HSE06 on r2SCAN geometries predicts that an In atom (bonded to 5 O; 3.75 Å from the defect) at an O vacancy holding one H (charge -1; as H on metal; the missing O was bonded to 2 Ga and 1 Zn; nearest metals Ga at 1.7 Å, Ga at 1.8 Å, Zn at 3.1 Å, Zn at 3.3 Å and In at 3.4 Å) in low-density amorphous InGaZnO₄ (5.24 g/cm³) (remark: such values missed their lab check, which had only other elements; a learned potential made the glass; metals trap two of the electrons, and in HSE06 such forms are almost never as stable as charge +1) has a quadrupole coupling C_Q of ¹¹⁵In of 98 MHz.